{"formula": "FrTaBr6", "sg": "C2/c", "xc": "r2SCAN+rVV10", "splitting of the top two valence bands [eV]": 0.00}
{"formula": "La2Pt4Al3Si", "sg": "P-4m2", "xc": "r2SCAN", "total DOS at the Fermi energy calculated with SOC [per eV per atom]": 0.55, "atomization energy per atom with SOC [eV atom⁻¹]": 5.55}
{"formula": "tetragonal Zn2Pt3Ni", "sg": "P4/mmm, no. 123", "xc": "r2SCAN", "Ni spin moment magnitude (with SOC) [μB]": 0.96}
{"formula": "monoclinic V2Cr3NaSe8", "sg": "C2/m, no. 12", "xc": "r2SCAN shifted to the HSE06 gap", "refractive index n (λ → ∞)": 3.58, "high-frequency dielectric constant": 12.8, "real part of the complex refractive index at 589 nm": 3.40, "Δn (long-wavelength limit)": 0.167, "birefringence Δn at 589 nm": 0.654, "direct-transition absorption onset at α = 1 × 10⁴ cm⁻¹ [eV]": 0.68}
{"formula": "YPdAgIn", "sg": "F-43m", "xc": "r2SCAN", "absorption cross section per particle volume (C_abs/V) for a small sphere immersed in water, 400 to 700 nm [μm²/μm³]": 28, "absorption cross section per particle volume (C_abs/V) for a small sphere immersed in water, 700 to 1350 nm [μm²/μm³]": 5.1}
{"formula": "rhombohedral Cu2Fe7Y3", "sg": "R-3m, no. 166", "xc": "r2SCAN+SOC", "orbital moment μL of Cu for spins parallel to the c axis [μB]": 0.010, "Cu orbital moment for magnetization along the a axis [μB]": 0.011}
{"formula": "monoclinic AgPt3Pd4", "sg": "C2/m, no. 12", "xc": "r2SCAN", "intraband plasma frequency [eV]": 4.08, "vF,rms [×10⁵ m/s]": 2.72, "ρ0λ product [×10⁻¹⁶ Ω m²]": 10.6, "ħω_p,min [eV]": 3.86, "maximum Drude plasma frequency [eV]": 4.33, "product of resistivity and electron mean free path along the most favourable axis [×10⁻¹⁶ Ω m²]": 9.38}
{"formula": "orthorhombic TcAcNa2N4", "sg": "Pmn2_1, no. 31", "xc": "r2SCAN", "principal EFG component Vzz at the Na site [×10²¹ V/m²]": 1.03, "Na quadrupolar asymmetry parameter ηQ": 0.88, "Na quadrupolar coupling magnitude [MHz]": 2.59, "frequency of the uppermost Na NQR line [MHz]": 1.45, "principal EFG component Vzz at the Ac site [×10²¹ V/m²]": 6.35, "Ac quadrupolar asymmetry parameter ηQ": 0.89}